Simulation summary

- Ca7Mn16BeAs16 (calcium manganese beryllium arsenide) in Cm: r2SCAN meta-GGA maximum local magnetic moment 4.12 Bohr magnetons, μ_0M_s 0.00 T, E(lowest non-FM order) − E(FM) -315 meV per magnetic atom
- Ca15PtSn16O48 in P1: B3LYP formation energy from the elements -2.3 eV/atom
- ordered CrSe0.25S0.75 in I4/mmm: r2SCAN+rVV10 net magnetic moment μ 0.0 μ_B/atom
- La2BiInN2 (lanthanum bismuth indium nitride) in P6_3mc: HSE06 hybrid DFT net magnetic moment μ 0.0 μ_B/atom